Calculated properties

- an As vacancy near the interface of Al2O3 on As-terminated GaAs(001), 9.4 Å into the GaAs from interface 1, the upper As-terminated (001) face of GaAs against Al2O3, at a site bonded to 4 Ga: r2SCAN (remark: one site in one model; the defect moves or rebonds away from this site; not converged with the cell's size; the same calculation in HSE06 missed its lab check) thermodynamic charge transition level ε(-1/-3) referenced to the GaAs valence band maximum 0.64 eV
- phosphorus vacancy near the heterointerface of pseudomorphic In0.5Ga0.5P grown on GaAs(001), 6.3 Å deep in In0.5Ga0.5P from interface 1, site coordinated by 2 Ga and 2 In: HSE06 (remark: one site in one model; this method missed its lab check) thermodynamic charge transition level ε(+1/-1) referenced to the GaAs valence band maximum 0.83 eV, energy from the +1/-1 defect transition level up to the GaAs CBM 0.42 eV, thermodynamic charge transition level ε(+1/-1) referenced to the In0.5Ga0.5P valence band maximum 1.19 eV, energy from the +1/-1 defect transition level up to the In0.5Ga0.5P CBM 0.57 eV
- Ga_As defect near the HfO2-on-GaAs(110) interface, 7.3 Å from interface 1 toward the GaAs bulk, top (110) GaAs/HfO2 boundary, bonds to 4 Ga: TASK (remark: one site in one model; the same calculation in HSE06 missed its lab check) thermodynamic charge transition level ε(0/-1) referenced to the GaAs valence band maximum 0.25 eV, thermodynamic charge transition level ε(-1/-2) referenced to the GaAs valence band maximum 0.64 eV